{"formula": "surface reaction CHCHCHCHCHO_ads → CHCHCCHCHO_ads + H_ads on single-crystal Cu(111)", "xc": "r²SCAN+rVV10//rev-vdW-DF2", "remark": "the same calculation in rev-vdW-DF2 missed its lab check", "transition-state energy relative to the adsorbed reactant [eV]": 1.19}
{"formula": "A-lanthanum(III) oxide", "case": "N on the O site next to Ge on the La site (NO–GeLa), charge +2, at a 4-fold site of O, C1 symmetry, local vibrational mode: the 2nd highest of 3 found about its light atoms", "xc": "HSE06 at r²SCAN's lattice", "remark": "its lab check passed, but had no case like this; further local modes may be missing", "harm. freq. [cm-1]": 685}
{"formula": "bare molybdenum(110)", "case": "dicarbonyl(methylcyclopentadienyl)(nitrosyl)molybdenum adsorbed on a full inhibitor layer of acetic acid (bound by AcOH → C2H3O* + O* + ½ H2; 3.9 per nm²), less one molecule per cell,, in-plane cell area 1.54 nm², pressure of the gas 10 Pa", "xc": "transition-state theory on rev-vdW-DF2//r²SCAN+rVV10", "remark": "not checked against measurements; with estimated vibrations", "log10 of the equilibrium fractional coverage of the molecular (non-dissociated) precursor state at 250 °C, ignoring its reactions": 0.0}
{"formula": "an O vacancy with added H near the interface of amorphous Al2O3 on amorphous InGaZnO4", "case": "0.7 Å into the amorphous InGaZnO4 from interface 2", "xc": "HSE", "remark": "one site in one model; one charge is only metastable; the glass itself may hold the carrier; the passivant doesn't stay bonded at the defect; an unsure charge correction; this method missed its lab check", "Fermi level above the amorphous InGaZnO4 VBM at which charge states +3 and +1 have equal formation energy [eV]": 2.80}
{"formula": "hydroxylated α-cristobalite SiO2(101) with 4.9 single silanols per nm²", "case": "etch step (*O)SiF3 + HF(g) → *OH + SiF4(g) (HF breaking the last Si-O back bond, with a neighbouring group of the surface as the proton's relay; once the site has reacted with 2 HF), surface area of 1.63 nm² per cell", "xc": "transition-state theory on HSE06-D3(BJ)//r²SCAN+rVV10", "remark": "r2SCAN+rVV10 missed its lab check on barriers", "log10 of the reaction rate per free site (s⁻¹) from the gas at 1 Torr and 250 °C": -10.8, "log10 of the reaction rate per free site (s⁻¹) from the gas at 1 Torr and 600 °C": -6.3, "lg(k/s⁻¹) at 25 °C, reactant already adsorbed": -19.7, "lg(k/s⁻¹) at 250 °C, reactant already adsorbed": -6.9, "lg(k/s⁻¹) at 600 °C, reactant already adsorbed": -0.1}
{"formula": "β-ZrF4(100) with one added ZrF4 unit", "case": "ligand transfer F* + Hhfac → hfac* + HF, which hands hfac to the added Zr atom (originally bonded to 6 F), 1.54 nm² cell", "xc": "ωB97M-V//r²SCAN+rVV10", "remark": "r2SCAN+rVV10 missed its lab check on barriers; a lower path may exist; includes a rearrangement after desorption; the saddle may be that of another motion", "overall barrier including desorption (largest rise from any state to a later one) [eV]": 0.95}
{"formula": "tetragonal Al3Ti (titanium trialuminide)", "sg": "I4/mmm, tetragonal", "case": "(211) surface, outer planes as cut: Al/Ti/Al/Al at depths of 0.0/0.4/0.8/1.3 Å, axes: 3.8 × 3.8 × 8.6 Å", "xc": "optB88-vdW//rev-vdW-DF2", "remark": "not checked against measurements", "specific surface energy (at mid-range chemical potentials) [J/m^2]": 1.9}
{"formula": "(2×1)-reconstructed Si(100) surface with each dimer capped by one OH and one H and all OH on the same side of the row", "case": "band of the Si-O stretch of O bonded to Hf and Si (mixed with the Hf-O stretch of O bonded to Hf and Si; one mode per cell) at the reacting site after the step O-H* + Hf(NEtMe)4 → O-Hf(NEtMe)3* + HNEtMe, in-plane cell area of 1.2 nm²", "xc": "r²SCAN+rVV10", "remark": "the product may have lower forms", "harm. freq. [cm-1]": 965, "harmonic band position after H → D exchange [cm-1]": 967}
{"formula": "In2O3 in the amorphous phase", "case": "O atom (bonded to 3 In at 2.08 to 2.19 Å), melt-quench model no. 3, without defects", "xc": "r²SCAN", "remark": "such values missed their lab check; a learned potential made the glass", "¹⁷O NMR quadrupolar coupling parameter C_Q [MHz]": 4.24, "EFG tensor asymmetry": 0.32}
{"formula": "(0001) surface of AlN with three quarters of the outermost aluminum atoms bonded to NH2 and the remainder to NH3", "case": "band of the N-H stretch of hydrogen-bonded NH2 bonded to Al (3 modes per cell), in-plane cell area of 1.0 nm²", "xc": "r²SCAN+rVV10", "remark": "the slab has an unscreened polarization field; rough for a hydrogen-bonded group", "ν_anh (Morse estimate) [cm-1]": 3215}
{"formula": "an isolated pair of neutral Ga and Cd atoms", "case": "lowest electronic state found, relative to the separate atoms", "xc": "scalar-relativistic CCSD(T)", "remark": "not checked against measurements", "interaction energy at a separation of 1.4 Å [eV]": 28.48, "interaction energy at a separation of 1.5 Å [eV]": 18.70, "interaction energy at a separation of 1.6 Å [eV]": 12.31, "interaction energy at a separation of 1.8 Å [eV]": 5.346, "interaction energy at a separation of 2 Å [eV]": 2.201, "interaction energy at a separation of 2.2 Å [eV]": 0.761}
{"formula": "clean (0001) surface of ruthenium", "case": "Ru atom (bonded to 7 C, and to 2 Ru of the surface) of intact adsorbed tricarbonyl(1,3-cyclohexadiene)ruthenium, θ = 0.99 nm⁻²", "xc": "r²SCAN on r²SCAN+rVV10 geometries", "remark": "at best metastable, as a reacted form is lower", "ground-state QTAIM charge of Ru [e]": 0.67, "Q_Bader of Ru (final state, incl. core-hole charge) [e]": 0.27, "screening electrons gained by the adsorbate with the core hole (Bader count, which overstates charge transfer)": 0.93}
{"formula": "N(CH3)2_ads → CH3NCH2_ads + H_ads on silicon-terminated tetragonal WSi2(112)", "xc": "RPBE//rev-vdW-DF2", "remark": "not checked against measurements; the surface itself rearranges", "reaction energy E_rxn, non-interacting separate adsorbates [eV]": 0.40}
{"formula": "one Ta atom filling a single Al vacancy 4.1 Å beneath the Al/Co-terminated (110) facet of CoAl", "xc": "RPBE on rescaled rev-vdW-DF2 geometries", "remark": "the same calculation in rev-vdW-DF2 missed its lab check on pure metals", "Ta-for-Al substitution energy vs. solid tantalum and aluminum [eV]": 0.62}
{"formula": "CsCl-type RhAl with a Σ19 (532)[-111] symmetric tilt grain boundary", "xc": "r²SCAN", "remark": "not checked against measurements", "separation energy [J/m^2]": 3.21}
{"formula": "isolated TiO2(101) slab of 5 cation layers cleaved from bulk anatase (I41/amd)", "case": "without adsorbed species", "xc": "one-shot HSE06 on r²SCAN+rVV10 orbitals and geometries", "remark": "not checked against measurements; one-shot gaps come out too wide in this compound; the k-mesh can miss a band edge", "average bulk-based EA of the two surfaces [eV]": 4.38}
{"formula": "vacancy on the O sublattice at the 180° ferroelectric domain wall on (010) in polar orthorhombic (Pca2₁) HfO2", "case": "with the tetragonal pattern kept and the polar layers in register, at -1% biaxial strain across the polar axis, charge +2, defect at (0.25, 0.25, 0.25) of the non-polar parent's cell, 4-fold O site, one defect per 53 Å² of wall, wall moving with oxygen staying in its cation tetrahedron", "xc": "r²SCAN on r²SCAN+rVV10 geometries", "remark": "not checked against measurements", "energy barrier for moving the defect-free domain wall over the same wall area [eV]": 0.235}
{"formula": "[Co(CH3S)(H2O)5]+ in water", "case": "octahedral, quartet, ligand bound by 1 thiol S; ligand, in any protonation state: methanethiolate", "xc": "ωB97M-V/SMD//B3LYP-D4 with no outer waters", "intrinsic atomic orbital partial charge on cobalt [e]": 1.32, "intrinsic atomic orbital charge on the methanethiolate ligand [e]": -0.69, "average IAO charge per water ligand [e]": 0.07, "intrinsic atomic orbital (IAO) charge of the most positive hydrogen [e]": 0.430, "Co atomic spin density": 2.75}
{"formula": "perovskite CaTiO3 supercell of 8 formula units with 1 Ti replaced by Ca and 1 O removed", "case": "lowest-energy configuration found, zero stress, space group P1, pseudocubic axes with a ≤ b ≤ c", "xc": "r²SCAN+rVV10", "remark": "this method missed its lab check; the cell is polar, so this may be a frozen ferroelectric's response", "frequency of the a-polarised soft phonon [cm-1]": 80, "frequency of the b-polarised soft phonon [cm-1]": 65, "soft phonon frequency for polarization along c [cm-1]": 100, "fractional soft-mode contribution to ε_ion along a": 0.24, "relative contribution of the soft mode to the lattice dielectric constant along b": 0.09, "fraction of the c-axis ionic permittivity due to the soft mode": 0.28}
{"formula": "bond scission of adsorbed CHOH that gives CH* and OH* on the Al-terminated (100) surface of RuAl", "xc": "optB88-vdW//rev-vdW-DF2", "remark": "not checked against measurements", "reaction energy E_rxn, non-interacting separate adsorbates [eV]": -1.45}
{"formula": "As-doped Ge (Fd-3m, 8.1×10²⁰ cm⁻³, 1.85 at.% substitutional As)", "case": "periodically repeated neutral dopants, lattice constants fixed at the undoped r2SCAN values, no SOC, L-point conduction band edge", "xc": "HSE06 on r²SCAN geometries", "remark": "not checked against measurements", "doping-induced shift of the lowest level of the split conduction band edge [eV]": -0.159, "spectral weight of the lowest level of the split conduction band edge [%]": 91, "doping-induced shift of the second-lowest level of the split conduction band edge [eV]": 0.489, "spectral weight (split conduction band edge, 2nd-lowest level) [%]": 8}
{"formula": "a-InGaZnO (In:Ga:Zn = 5:1:6)", "case": "In atom (bonded to 4 O and 1 H; to 4 O without the defect; 2.03 Å from the defect) at interstitial H (charge -1; as H on metal; nearest metals Zn at 1.7 Å, In at 2.0 Å, In at 2.6 Å, Zn at 3.0 Å and Ga at 3.1 Å)", "xc": "r²SCAN", "remark": "such values missed their lab check, which had only other elements; a learned potential made the glass; usually not the lowest form at this charge", "C_Q(¹¹⁵In) [MHz]": -393, "EFG tensor asymmetry": 0.44}
{"formula": "SiI4 adsorbed on the (110) facet of Mo3Si with Si as the terminating layer", "xc": "rev-vdW-DF2", "remark": "this method missed its lab check; some starts fell apart, so it may be short-lived", "adsorption energy E_ads (negative = bound) [eV]": -2.56, "energy of formation from HI(g), SiH4(g) and H2(g) [eV]": -5.22}
{"formula": "alpha-Ga2O3", "sg": "R-3c", "case": "interstitial As, in the growth that favours it most, with chemical potentials relative to the elements of 0 eV for As", "xc": "r²SCAN with HSE06 band edges + a hydrogenic model with r²SCAN's band mass", "remark": "a lower state may be missing; not checked against measurements", "defect formation energy ΔHD,q (q = 0, EF = EV) [eV]": 7.84}
{"formula": "gas-phase dissociative ionization e⁻ + AlMe3(PMe3) → AlMe2(PMe3) + CH3⁺ + 2 e⁻", "xc": "ωB97M-V//ωB97X-D3(BJ)", "remark": "not checked against measurements", "thermodynamic energy threshold E_thr at 0 K [eV]": 13.43}
{"formula": "the reaction Ni(iPr-amd)2* → Ni(CH3CH(CH3)NC(CH3)NC(CH3)CH3)(iPr-amd)* + H* on Al/Ni-terminated NiAl(110) precovered with 12.2 Al per nm²", "case": "1.64 nm² cell, iPr-amd: N,N'-diisopropylacetamidinate", "xc": "r²SCAN+rVV10//rev-vdW-DF2", "remark": "the same calculation in rev-vdW-DF2 missed its lab check on clean surfaces' barriers; the surface itself rearranges", "Ea,app (from the gas-phase reactant) [eV]": -2.26}
{"formula": "gaseous AuCl3", "case": "name: gold trichloride", "xc": "ωB97X-D3(BJ)", "zero-point energy [eV]": 0.095}
{"formula": "CuAu-type InGaAs2", "case": "diffusion of interstitial Ag, an ordered alloy, path: the lowest for long-range travel, charge +1", "xc": "GGA-PBEsol", "remark": "not checked against measurements", "barrier height for migration [eV]": 0.34}
{"formula": "sublimation Zn2(C6H19N4Si)2(Et)2(s) → Zn2(C6H19N4Si)2(Et)2(g) (C6H19N4Si has SMILES CN(C)[Si]([NH-])(N(C)C)N(C)C)", "case": "P21/c phase, molecular solid, 2 formula units in each primitive cell", "xc": "r²SCAN+rVV10//rev-vdW-DF2", "remark": "the same calculation in rev-vdW-DF2 missed its lab check on differences between like compounds", "electronic sublimation energy (no vibrational corrections) [kJ mol⁻¹]": 171.1, "approximate solid-to-gas enthalpy change at 298 K (static energy change − 2RT) [kJ mol⁻¹]": 166.1}
{"formula": "monoclinic Zr7P4", "sg": "C2/m, monoclinic", "case": "r2SCAN-relaxed structure, b < c < a", "xc": "GGA-PBEsol", "ρ×λ figure of merit (constant mean free path, from the isotropic average of the conductivity tensor) [×10⁻¹⁶ Ω m²]": 28.6}
{"formula": "hexagonal NbSi2 (niobium disilicide)", "sg": "P6222, hexagonal", "case": "randomly distributed Nb vacancies, 3.2 defects per 100 lattice sites, i.e. 10% of the Nb sublattice", "xc": "GGA-PBEsol", "typical Nb–Nb nearest-neighbor distance [Å]": 3.21, "typical separation of Nb from its nearest Si neighbour [Å]": 2.60, "typical Si–Si nearest-neighbor distance [Å]": 2.55}
{"formula": "single bismuth adatom on suspended monolayer PtS2 (1T polytype) without defects", "xc": "r²SCAN+rVV10", "remark": "this method missed its lab check; may not be converged", "binding strength at the deepest site, measured from the isolated atom (positive if bound) [eV]": 0.68, "transition-state energy for penetration relative to the free atom [eV]": 2.28, "relative energy of the deepest site (zero: Bi atom in its bulk) [eV]": 1.87, "ETS for penetration vs. bulk Bi [eV]": 4.82}